Calculated properties

the gas-phase ligand-exchange reaction Rh(CH₂CHCH₂)₃ + SiH₂Cl₂ → Rh(CH₂CHCH₂)₂Cl + SiH₂ClCH₂CHCH₂ was studied in transition-state theory with Eckart tunneling on r2SCAN-D4//ωB97X-D3(BJ) (remark: not checked against measurements; part of the path wasn't followed, so the barrier may be higher), where its log10(k_∞/cm³ molecule⁻¹ s⁻¹) at 100 °C equals -27.0, its log10(k_∞/cm³ molecule⁻¹ s⁻¹) at 200 °C equals -24.6, its log10(k_∞/cm³ molecule⁻¹ s⁻¹) at 300 °C equals -23.0 and its log10(k_∞/cm³ molecule⁻¹ s⁻¹) at 400 °C equals -21.8.
the gas-phase oxidative addition Rh(C2H4)Cp + H2O → RhH(C2H4)Cp(OH) was studied in transition-state theory with Eckart tunneling on CCSD(T)//ωB97X-D3(BJ) (remark: the same calculation in ωB97M-V missed its lab check on rates; may be far slower at low pressure; its basis overbinds saddles with such heavy atoms, so the barrier is probably too low), where its log10(k_∞/cm³ molecule⁻¹ s⁻¹) at 100 °C equals -17.5, its log10(k_∞/cm³ molecule⁻¹ s⁻¹) at 200 °C equals -16.7, its log10(k_∞/cm³ molecule⁻¹ s⁻¹) at 300 °C equals -16.1 and its log10(k_∞/cm³ molecule⁻¹ s⁻¹) at 400 °C equals -15.7.
the gas-phase ligand exchange Ru(C2H5)Cp(CO)2 + AlH3 → RuHCp(CO)2 + AlH2(C2H5) was studied in transition-state theory with Eckart tunneling on PBE0-D3(BJ)//ωB97X-D3(BJ) (remark: not checked against measurements), where its log10(k_∞/cm³ molecule⁻¹ s⁻¹) at 100 °C equals -27.1, its log10(k_∞/cm³ molecule⁻¹ s⁻¹) at 200 °C equals -24.3, its log10(k_∞/cm³ molecule⁻¹ s⁻¹) at 300 °C equals -22.4 and its log10(k_∞/cm³ molecule⁻¹ s⁻¹) at 400 °C equals -21.1.
Within transition-state theory with Eckart tunneling on r2SCAN-D4//ωB97X-D3(BJ), the reaction of SnCl₄ with HI to form SnCl₃I and HCl in the gas phase (remark: the same calculation in ωB97M-V missed its lab check on rates) is found to have a log10(k_∞/cm³ molecule⁻¹ s⁻¹) at 100 °C of -20.2, a log10(k_∞/cm³ molecule⁻¹ s⁻¹) at 200 °C of -18.7, a log10(k_∞/cm³ molecule⁻¹ s⁻¹) at 300 °C of -17.6 and a log10(k_∞/cm³ molecule⁻¹ s⁻¹) at 400 °C of -16.8.
the gas-phase protolysis MoCl5 + (CH3)2NNH2 → Mo(CH3N(CH3)NH)Cl4 + HCl was studied in transition-state theory with Eckart tunneling on PBE0-D3(BJ)//ωB97X-D3(BJ) (remark: the same calculation in ωB97M-V missed its lab check on rates; overstated, as the saddle lies below the reactants), where its log10(k_∞/cm³ molecule⁻¹ s⁻¹) at 100 °C equals -9.8, its log10(k_∞/cm³ molecule⁻¹ s⁻¹) at 200 °C equals -10.9, its log10(k_∞/cm³ molecule⁻¹ s⁻¹) at 300 °C equals -11.7 and its log10(k_∞/cm³ molecule⁻¹ s⁻¹) at 400 °C equals -12.3.
Within transition-state theory with Eckart tunneling on PW6B95-D3(BJ)//ωB97X-D3(BJ), the gas-phase ligand exchange SnCl4 + Si2H6 → SnHCl3 + SiH3SiH2Cl (remark: not checked against measurements) is found to have a log10(k_∞/cm³ molecule⁻¹ s⁻¹) at 100 °C of -30.5, a log10(k_∞/cm³ molecule⁻¹ s⁻¹) at 200 °C of -27.0, a log10(k_∞/cm³ molecule⁻¹ s⁻¹) at 300 °C of -24.7 and a log10(k_∞/cm³ molecule⁻¹ s⁻¹) at 400 °C of -23.0.
Within transition-state theory with Eckart tunneling on r2SCAN-D4//ωB97X-D3(BJ), the gas-phase reaction MoOCl4 + cyclo[OSiH2OSiH2] → MoO(OSiH2OSiH2Cl)Cl3 (second reactant: a molecular model of a siloxane ring of two Si; surface modeled: silica) (remark: not checked against measurements; overstated, as the saddle lies below the reactants) is found to have a log10(k_∞/cm³ molecule⁻¹ s⁻¹) at 100 °C of -11.7, a log10(k_∞/cm³ molecule⁻¹ s⁻¹) at 200 °C of -12.3, a log10(k_∞/cm³ molecule⁻¹ s⁻¹) at 300 °C of -12.7 and a log10(k_∞/cm³ molecule⁻¹ s⁻¹) at 400 °C of -12.9.
the gas-phase reaction Ru(chd)(CO)2 + Si(OOH)(OSiH3)3 → RuH(OOSi(OSiH3)3)(chd)(CO)2 (second reactant: a molecular model of a hydroperoxide; surface modeled: silica; chd: 1,3-cyclohexadiene) was studied in transition-state theory with Eckart tunneling on PBE0-D3(BJ)//ωB97X-D3(BJ) (remark: not checked against measurements), where its log10(k_∞/cm³ molecule⁻¹ s⁻¹) at 100 °C equals -24.5, its log10(k_∞/cm³ molecule⁻¹ s⁻¹) at 200 °C equals -23.1, its log10(k_∞/cm³ molecule⁻¹ s⁻¹) at 300 °C equals -22.2 and its log10(k_∞/cm³ molecule⁻¹ s⁻¹) at 400 °C equals -21.5.
the gas-phase silylation Pt(acac)2 + SiH4 → Pt(SiH3)(acac) + Hacac (Hacac: acetylacetone (enol), acac: acetylacetonate) was studied in transition-state theory with Eckart tunneling on ωB97M-V//ωB97X-D3(BJ) (remark: not checked against measurements; a far lower saddle may exist), where its log10(k_∞/cm³ molecule⁻¹ s⁻¹) at 100 °C equals -27.6, its log10(k_∞/cm³ molecule⁻¹ s⁻¹) at 200 °C equals -24.3, its log10(k_∞/cm³ molecule⁻¹ s⁻¹) at 300 °C equals -22.1 and its log10(k_∞/cm³ molecule⁻¹ s⁻¹) at 400 °C equals -20.5.
Within transition-state theory with Eckart tunneling on ωB97M-V//ωB97X-D3(BJ), the gas-phase reaction Hf(CH3O)3Cp + SiH(NH2)3 → HfH(CH3O)2Cp + Si(NH2)3(OCH3) (second reactant: a molecular model of a hydride on nitride; surface modeled: silicon nitride) (remark: not checked against measurements; another of the model's groups binds in the highest saddle, which may lie too low; overstated, as the saddle lies below the reactants) is found to have a log10(k_∞/cm³ molecule⁻¹ s⁻¹) at 100 °C of -17.4, a log10(k_∞/cm³ molecule⁻¹ s⁻¹) at 200 °C of -17.4, a log10(k_∞/cm³ molecule⁻¹ s⁻¹) at 300 °C of -17.4 and a log10(k_∞/cm³ molecule⁻¹ s⁻¹) at 400 °C of -17.3.
the gas-phase reaction Al(CH3CH(CH3)O)(CH3)2 + cyclo[OSiH2OSiH2] → Al(OSiH2OSiH2CH3)(CH3CH(CH3)O)(CH3) (second reactant: a molecular model of a siloxane ring of two Si; surface modeled: silica) was studied in transition-state theory with Eckart tunneling on ωB97M-V//ωB97X-D3(BJ) (remark: not checked against measurements; overstated, as the saddle lies below the reactants), where its log10(k_∞/cm³ molecule⁻¹ s⁻¹) at 100 °C equals -10.2, its log10(k_∞/cm³ molecule⁻¹ s⁻¹) at 200 °C equals -11.4, its log10(k_∞/cm³ molecule⁻¹ s⁻¹) at 300 °C equals -12.2 and its log10(k_∞/cm³ molecule⁻¹ s⁻¹) at 400 °C equals -12.8.
Within transition-state theory with Eckart tunneling on r2SCAN-D4//ωB97X-D3(BJ), the gas-phase ligand-exchange reaction ZrF₄ + SiH₂Cl₂ → ZrClF₃ + SiH₂ClF (remark: not checked against measurements) is found to have a log10(k_∞/cm³ molecule⁻¹ s⁻¹) at 100 °C of -18.7, a log10(k_∞/cm³ molecule⁻¹ s⁻¹) at 200 °C of -17.7, a log10(k_∞/cm³ molecule⁻¹ s⁻¹) at 300 °C of -17.1 and a log10(k_∞/cm³ molecule⁻¹ s⁻¹) at 400 °C of -16.6.
Within transition-state theory with Eckart tunneling on r2SCAN-D4//ωB97X-D3(BJ), the gas-phase ligand exchange MoH2Cp2 + AlH3 → MoH3Cp + AlH2Cp (remark: not checked against measurements; in ωB97M-V at 300 °C it's limited by the products' separation, so only an upper bound; needs a change of spin, so may be far slower) is found to have a decadic logarithm of the infinite-pressure rate coefficient in cm³ s⁻¹ molecule⁻¹ for the triplet route at 100 °C of -36.7, a decadic logarithm of the infinite-pressure rate coefficient in cm³ s⁻¹ molecule⁻¹ for the triplet route at 200 °C of -29.9, a decadic logarithm of the infinite-pressure rate coefficient in cm³ s⁻¹ molecule⁻¹ for the triplet route at 300 °C of -25.5 and a decadic logarithm of the infinite-pressure rate coefficient in cm³ s⁻¹ molecule⁻¹ for the triplet route at 400 °C of -22.4.
the gas-phase protolysis Pt(CH3)3Cp + HCOOH → Pt(HCOO)(CH3)2Cp + CH4 was studied in transition-state theory with Eckart tunneling on r2SCAN-D4//ωB97X-D3(BJ) (remark: the same calculation in ωB97M-V missed its lab check on rates), where its log10(k_∞/cm³ molecule⁻¹ s⁻¹) at 100 °C equals -28.4, its log10(k_∞/cm³ molecule⁻¹ s⁻¹) at 200 °C equals -25.8, its log10(k_∞/cm³ molecule⁻¹ s⁻¹) at 300 °C equals -24.0 and its log10(k_∞/cm³ molecule⁻¹ s⁻¹) at 400 °C equals -22.7.
Within transition-state theory with Eckart tunneling on ωB97M-V//ωB97X-D3(BJ), the addition reaction MoO₂I₂ + H₂ → MoH(O)(OH)I₂ in the gas phase (remark: not checked against measurements; may be far slower at low pressure) is found to have a log10(k_∞/cm³ molecule⁻¹ s⁻¹) at 100 °C of -35.0, a log10(k_∞/cm³ molecule⁻¹ s⁻¹) at 200 °C of -30.5, a log10(k_∞/cm³ molecule⁻¹ s⁻¹) at 300 °C of -27.3 and a log10(k_∞/cm³ molecule⁻¹ s⁻¹) at 400 °C of -25.0.
Within transition-state theory with Eckart tunneling on ωB97M-V//ωB97X-D3(BJ), gas-phase abstraction from SiH₂I₂ by atomic hydrogen to form SiH₂I and HI is found to have a log10(k_∞/cm³ molecule⁻¹ s⁻¹) at 100 °C of -14.0, a log10(k_∞/cm³ molecule⁻¹ s⁻¹) at 200 °C of -13.2, a log10(k_∞/cm³ molecule⁻¹ s⁻¹) at 300 °C of -12.7 and a log10(k_∞/cm³ molecule⁻¹ s⁻¹) at 400 °C of -12.2.
Within transition-state theory with Eckart tunneling on ωB97M-V//ωB97X-D3(BJ), the gas-phase silylation reaction IrCl₃ + Si₂H₆ → Ir(SiH₃)Cl₂ + SiH₃Cl (remark: not checked against measurements; overstated, as the saddle lies below the reactants; strong spin-orbit coupling is left out) is found to have a log10(k_∞/cm³ molecule⁻¹ s⁻¹) at 100 °C of -9.5, a log10(k_∞/cm³ molecule⁻¹ s⁻¹) at 200 °C of -9.9, a log10(k_∞/cm³ molecule⁻¹ s⁻¹) at 300 °C of -10.6 and a log10(k_∞/cm³ molecule⁻¹ s⁻¹) at 400 °C of -11.1.
gas-phase abstraction from ZrCl₄ by atomic hydrogen to form ZrCl₃ and HCl was studied in transition-state theory with Eckart tunneling on ωB97M-V//ωB97X-D3(BJ) (remark: not checked against measurements), where its log10(k_∞/cm³ molecule⁻¹ s⁻¹) at 100 °C equals -15.9, its log10(k_∞/cm³ molecule⁻¹ s⁻¹) at 200 °C equals -14.6, its log10(k_∞/cm³ molecule⁻¹ s⁻¹) at 300 °C equals -13.7 and its log10(k_∞/cm³ molecule⁻¹ s⁻¹) at 400 °C equals -13.1.
Within transition-state theory with Eckart tunneling on r2SCAN-D4//ωB97X-D3(BJ), the gas-phase oxygen transfer Pt(CH3)2(cod) + N2O → PtO(CH3)2(cod) + N2 (cod: 1,5-cyclooctadiene) (remark: the same calculation in ωB97M-V missed its lab check on rates) is found to have a log10(k_∞/cm³ molecule⁻¹ s⁻¹) at 100 °C of -38.6, a log10(k_∞/cm³ molecule⁻¹ s⁻¹) at 200 °C of -33.1, a log10(k_∞/cm³ molecule⁻¹ s⁻¹) at 300 °C of -29.5 and a log10(k_∞/cm³ molecule⁻¹ s⁻¹) at 400 °C of -27.0.
Within transition-state theory with Eckart tunneling on PW6B95-D3(BJ)//ωB97X-D3(BJ), the gas-phase reaction Si(CH3)3(NHSi(CH3)3) + B(OH)(OSiH3)2 → Si(CH3)3(OB(OSiH3)2) + Si(CH3)3(NH2) (second reactant: a molecular model of boron's hydroxyl; surface modeled: silica) (remark: not checked against measurements) is found to have a log10(k_∞/cm³ molecule⁻¹ s⁻¹) at 100 °C of -27.3, a log10(k_∞/cm³ molecule⁻¹ s⁻¹) at 200 °C of -25.1, a log10(k_∞/cm³ molecule⁻¹ s⁻¹) at 300 °C of -23.7 and a log10(k_∞/cm³ molecule⁻¹ s⁻¹) at 400 °C of -22.7.
Within transition-state theory with Eckart tunneling on PW6B95-D3(BJ)//ωB97X-D3(BJ), the gas-phase oxidative addition RhCl(CO) + H2O → RhH(OH)Cl(CO) (remark: the same calculation in ωB97M-V missed its lab check on rates; needs a change of spin, so may be far slower; may be far slower at low pressure) is found to have a common logarithm of the limiting high-pressure second-order rate constant in cm³/(molecule·s) at 100 °C via the singlet pathway of -20.2, a common logarithm of the limiting high-pressure second-order rate constant in cm³/(molecule·s) at 200 °C via the singlet pathway of -18.6, a common logarithm of the limiting high-pressure second-order rate constant in cm³/(molecule·s) at 300 °C via the singlet pathway of -17.5 and a common logarithm of the limiting high-pressure second-order rate constant in cm³/(molecule·s) at 400 °C via the singlet pathway of -16.7.
Within transition-state theory with Eckart tunneling on ωB97M-V//ωB97X-D3(BJ), the gas-phase silylation reaction AlCl₃ + Si₂H₆ → Al(SiH₃)Cl₂ + SiH₃Cl (remark: not checked against measurements; part of the path wasn't followed, so the barrier may be higher) is found to have a log10(k_∞/cm³ molecule⁻¹ s⁻¹) at 100 °C of -30.4, a log10(k_∞/cm³ molecule⁻¹ s⁻¹) at 200 °C of -27.0, a log10(k_∞/cm³ molecule⁻¹ s⁻¹) at 300 °C of -24.7 and a log10(k_∞/cm³ molecule⁻¹ s⁻¹) at 400 °C of -23.1.
the gas-phase ligand-exchange reaction SiH₂Cl₂ + Zn(C₂H₅)₂ → SiH₂ClCH₂CH₃ + Zn(C₂H₅)Cl was studied in transition-state theory with Eckart tunneling on CCSD(T)//ωB97X-D3(BJ) (remark: not checked against measurements; its basis overbinds saddles with such heavy atoms, so the barrier is probably too low), where its log10(k_∞/cm³ molecule⁻¹ s⁻¹) at 100 °C equals -26.5, its log10(k_∞/cm³ molecule⁻¹ s⁻¹) at 200 °C equals -24.1, its log10(k_∞/cm³ molecule⁻¹ s⁻¹) at 300 °C equals -22.5 and its log10(k_∞/cm³ molecule⁻¹ s⁻¹) at 400 °C equals -21.4.
the reaction of TaCl₅ with CH₃OH to form Ta(CH₃O)Cl₄ and HCl in the gas phase was studied in transition-state theory with Eckart tunneling on PBE0-D3(BJ)//ωB97X-D3(BJ) (remark: the same calculation in ωB97M-V missed its lab check on rates; overstated, as the saddle lies below the reactants), where its log10(k_∞/cm³ molecule⁻¹ s⁻¹) at 100 °C equals -12.8, its log10(k_∞/cm³ molecule⁻¹ s⁻¹) at 200 °C equals -13.0, its log10(k_∞/cm³ molecule⁻¹ s⁻¹) at 300 °C equals -13.1 and its log10(k_∞/cm³ molecule⁻¹ s⁻¹) at 400 °C equals -13.1.
Within transition-state theory with Eckart tunneling on r2SCAN-D4//ωB97X-D3(BJ), the homogeneous gas-phase ligand metathesis Zn(CH₃)₂ + SiH₃N(CH₃)₂ → Zn(N(CH₃)₂)(CH₃) + SiH₃CH₃ (remark: not checked against measurements) is found to have a log10(k_∞/cm³ molecule⁻¹ s⁻¹) at 100 °C of -25.9, a log10(k_∞/cm³ molecule⁻¹ s⁻¹) at 200 °C of -23.6, a log10(k_∞/cm³ molecule⁻¹ s⁻¹) at 300 °C of -22.1 and a log10(k_∞/cm³ molecule⁻¹ s⁻¹) at 400 °C of -21.0.
the gas-phase reaction WCl5 + B(OH)(OSiH3)2 → W(OB(OSiH3)2)Cl4 + HCl (second reactant: a molecular model of boron's hydroxyl; surface modeled: silica) was studied in transition-state theory with Eckart tunneling on PBE0-D3(BJ)//ωB97X-D3(BJ) (remark: not checked against measurements; strong spin-orbit coupling is left out), where its log10(k_∞/cm³ molecule⁻¹ s⁻¹) at 100 °C equals -17.2, its log10(k_∞/cm³ molecule⁻¹ s⁻¹) at 200 °C equals -16.9, its log10(k_∞/cm³ molecule⁻¹ s⁻¹) at 300 °C equals -16.6 and its log10(k_∞/cm³ molecule⁻¹ s⁻¹) at 400 °C equals -16.4.
Within transition-state theory with Eckart tunneling on PW6B95-D3(BJ)//ωB97X-D3(BJ), the gas-phase protolysis SiH2Cl2 + HI → SiH2ClI + HCl (remark: the same calculation in ωB97M-V missed its lab check on rates) is found to have a log10(k_∞/cm³ molecule⁻¹ s⁻¹) at 100 °C of -33.6, a log10(k_∞/cm³ molecule⁻¹ s⁻¹) at 200 °C of -29.2, a log10(k_∞/cm³ molecule⁻¹ s⁻¹) at 300 °C of -26.3 and a log10(k_∞/cm³ molecule⁻¹ s⁻¹) at 400 °C of -24.3.
Within transition-state theory with Eckart tunneling on PW6B95-D3(BJ)//ωB97X-D3(BJ), the gas-phase ligand-exchange reaction GaF₃ + SiH₂Cl₂ → GaClF₂ + SiH₂ClF (remark: not checked against measurements; overstated, as the saddle lies below the reactants) is found to have a log10(k_∞/cm³ molecule⁻¹ s⁻¹) at 100 °C of -10.1, a log10(k_∞/cm³ molecule⁻¹ s⁻¹) at 200 °C of -10.9, a log10(k_∞/cm³ molecule⁻¹ s⁻¹) at 300 °C of -11.4 and a log10(k_∞/cm³ molecule⁻¹ s⁻¹) at 400 °C of -11.8.
the gas-phase ligand-exchange reaction TiI₄ + BCl₃ → TiClI₃ + BCl₂I was studied in transition-state theory with Eckart tunneling on ωB97M-V//ωB97X-D3(BJ) (remark: not checked against measurements), where its log10(k_∞/cm³ molecule⁻¹ s⁻¹) at 100 °C equals -22.0, its log10(k_∞/cm³ molecule⁻¹ s⁻¹) at 200 °C equals -20.4, its log10(k_∞/cm³ molecule⁻¹ s⁻¹) at 300 °C equals -19.2 and its log10(k_∞/cm³ molecule⁻¹ s⁻¹) at 400 °C equals -18.4.
the gas-phase protolysis Mo(CH2CHCH2)Cp(CO)2 + N2H4 → Mo(NH2NH)Cp(CO)2 + CH3CHCH2 was studied in transition-state theory with Eckart tunneling on PBE0-D3(BJ)//ωB97X-D3(BJ) (remark: the same calculation in ωB97M-V missed its lab check on rates), where its log10(k_∞/cm³ molecule⁻¹ s⁻¹) at 100 °C equals -28.7, its log10(k_∞/cm³ molecule⁻¹ s⁻¹) at 200 °C equals -25.7, its log10(k_∞/cm³ molecule⁻¹ s⁻¹) at 300 °C equals -23.7 and its log10(k_∞/cm³ molecule⁻¹ s⁻¹) at 400 °C equals -22.2.
Within transition-state theory with Eckart tunneling on r2SCAN-D4//ωB97X-D3(BJ), gas-phase abstraction from WF₆ by atomic hydrogen to form WF₅ and HF (remark: not checked against measurements; strong spin-orbit coupling is left out) is found to have a log10(k_∞/cm³ molecule⁻¹ s⁻¹) at 100 °C of -14.0, a log10(k_∞/cm³ molecule⁻¹ s⁻¹) at 200 °C of -13.3, a log10(k_∞/cm³ molecule⁻¹ s⁻¹) at 300 °C of -12.7 and a log10(k_∞/cm³ molecule⁻¹ s⁻¹) at 400 °C of -12.2.
the gas-phase silylation Ir(EtCp)(chd) + SiH4 → Ir(SiH3)(chd) + EtCpH (EtCpH: 1-ethylcyclopentadiene, chd: 1,3-cyclohexadiene) was studied in transition-state theory with Eckart tunneling on PBE0-D3(BJ)//ωB97X-D3(BJ) (remark: not checked against measurements; in ωB97M-V at 300 °C it's limited by the products' separation, so only an upper bound; part of the path wasn't followed, so the barrier may be higher), where its log10(k_∞/cm³ molecule⁻¹ s⁻¹) at 100 °C equals -34.7, its log10(k_∞/cm³ molecule⁻¹ s⁻¹) at 200 °C equals -28.7, its log10(k_∞/cm³ molecule⁻¹ s⁻¹) at 300 °C equals -24.7 and its log10(k_∞/cm³ molecule⁻¹ s⁻¹) at 400 °C equals -22.0.